## kesterite copper zinc tin sulphide, -2.25% [001] uniaxial strain, lateral dimensions fixed
PBEsol results
average nearest-neighbor distance: 2.285 angstrom
shortest Cu–neighbor distance in the first coordination shell: 2.257 angstrom
first-shell Cu bond distance (max.): 2.258 angstrom

## NbTaAsP in Imm2, No. 44, +2% [100] uniaxial strain, lateral dimensions fixed
PBE results
average nearest-neighbor distance: 2.582 angstrom
shortest Ta–neighbor distance in the first coordination shell: 2.589 angstrom
first-shell Ta bond distance (max.): 2.639 angstrom

## lead(II) titanate in Amm2, No. 38
PBE results
average nearest-neighbor distance: 1.986 angstrom
lattice constant a: 3.913 angstrom
length of lattice vector b: 5.694 angstrom
lattice parameter c: 5.852 angstrom
average of the 6 shortest interatomic distances from the Ti site: 2.030 angstrom

## NbTaC2 in Pmm2, No. 25, lattice fixed to that of TaNbN2
PBEsol results
average nearest-neighbor distance: 2.214 angstrom
average of the 6 shortest interatomic distances from the C site: 2.217 angstrom

## CrVW2N4 in Pmm2, No. 25, +2% [100] uniaxial strain, lateral dimensions fixed
PBE results
average nearest-neighbor distance: 2.119 angstrom
shortest N–neighbor distance in the first coordination shell: 2.078 angstrom
first-shell N bond distance (max.): 2.164 angstrom

## wurtzite cadmium(II) selenide in P63mc, No. 186, +3% [0001] uniaxial strain, lateral dimensions fixed
PBEsol results
average nearest-neighbor distance: 2.652 angstrom
shortest Se–neighbor distance in the first coordination shell: 2.652 angstrom
first-shell Se bond distance (max.): 2.672 angstrom

## ThCu2Ge2 in I4/mmm, on the lattice of ThPt2Ge2
r2SCAN results
average nearest-neighbor distance: 2.673 angstrom
average of the 4 shortest interatomic distances from the Cu site: 2.514 angstrom

## Al3InN4 in Pmmm, on the lattice of Sc3InN4
PBEsol results
average nearest-neighbor distance: 2.188 angstrom
average of the 6 shortest interatomic distances from the Al site: 2.234 angstrom

## MoWO6 in P4/n, No. 85, +1.5% equibiaxial strain in (001), other strain components zero
PBE results
average nearest-neighbor distance: 1.825 angstrom
shortest W–neighbor distance in the first coordination shell: 1.749 angstrom
first-shell W bond distance (max.): 1.922 angstrom

## W3Hf5Si6Ge2 in Pmm2, +2.4% uniaxial strain along [010], other dimensions held
PBEsol results
average nearest-neighbor distance: 2.669 angstrom
shortest Ge–neighbor distance in the first coordination shell: 2.629 angstrom
first-shell Ge bond distance (max.): 3.209 angstrom

## Ga2InAsSb2 in I-4m2, +3% shear strain between [001] and [110]
PBEsol results
average nearest-neighbor distance: 2.820 angstrom
shortest Sb–neighbor distance in the first coordination shell: 2.849 angstrom
first-shell Sb bond distance (max.): 3.043 angstrom

## Ni6Pt7Co in C2/m, No. 12, +1.5% [001] uniaxial strain, lateral dimensions fixed
LDA results
average nearest-neighbor distance: 2.581 angstrom
shortest Ni–neighbor distance in the first coordination shell: 2.575 angstrom
first-shell Ni bond distance (max.): 2.696 angstrom

## rhombohedral potassium hexafluoroarsenate(V), +3% [11-20] uniaxial strain, lateral dimensions fixed
PBE results
average nearest-neighbor distance: 1.922 angstrom
shortest F–neighbor distance in the first coordination shell: 1.776 angstrom
first-shell F bond distance (max.): 1.778 angstrom

## RuCo3Si4 in R3, +1.5% shear strain between [0001] and [1-100]
PBEsol results
average nearest-neighbor distance: 2.306 angstrom
shortest Si–neighbor distance in the first coordination shell: 2.283 angstrom
first-shell Si bond distance (max.): 2.878 angstrom

## WSTe, sheet, +1% biaxial strain in its plane
PBE results
average nearest-neighbor distance: 2.545 angstrom
geometric thickness (center to center of the outermost atoms): 3.367 angstrom
shortest W–neighbor distance in the first coordination shell: 2.452 angstrom
first-shell W bond distance (max.): 2.731 angstrom

## B4N3As in Imm2, No. 44, lattice fixed to that of B4N3P
PBE+D3(BJ) results
average nearest-neighbor distance: 1.507 angstrom
average of the 3 shortest interatomic distances from the As site: 1.743 angstrom

## K2SnGeCl6 in Pm, +1.5% biaxial strain in the (100) plane, other dimensions held
r2SCAN results
average nearest-neighbor distance: 2.592 angstrom
shortest Cl–neighbor distance in the first coordination shell: 2.325 angstrom
first-shell Cl bond distance (max.): 2.558 angstrom

## P-aurous bromide, +1.6% equibiaxial strain in (001), other strain components zero
PBE+D3(BJ) results
average nearest-neighbor distance: 2.480 angstrom
shortest Au–neighbor distance in the first coordination shell: 2.480 angstrom
first-shell Au bond distance (max.): 2.480 angstrom

## ScGaGeO in R-3m, on the lattice of ScAlGeO
r2SCAN results
average nearest-neighbor distance: 2.165 angstrom
avg. 1NN shell distance (Ga site): 1.864 angstrom

## Sn2Cu3Ni3 in Amm2, No. 38, +2.4% equibiaxial strain in (100), other strain components zero
PBE results
average nearest-neighbor distance: 2.613 angstrom
shortest Ni–neighbor distance in the first coordination shell: 2.613 angstrom
first-shell Ni bond distance (max.): 2.933 angstrom

## cubic perovskite lanthanum scandium oxide in Pm-3m, No. 221, lattice fixed to that of LaTiO3
PBE results
average nearest-neighbor distance: 2.141 angstrom
average of the 6 shortest interatomic distances from the Sc site: 1.978 angstrom

## In2AsSb in P-4m2, No. 115, lattice fixed to that of In2PSb
PBE results
average nearest-neighbor distance: 2.697 angstrom
average of the 4 shortest interatomic distances from the As site: 2.667 angstrom

## Al3NP2 in P3m1, on the lattice of Ga3NP2
PBE results
average nearest-neighbor distance: 2.163 angstrom
avg. 1NN shell distance (Al site): 2.245 angstrom

## Au2Sr3 in R-3, No. 148, [0001]–[11-20] shear strain: +2.25%
PBE results
average nearest-neighbor distance: 3.219 angstrom
shortest Au–neighbor distance in the first coordination shell: 3.169 angstrom
first-shell Au bond distance (max.): 3.683 angstrom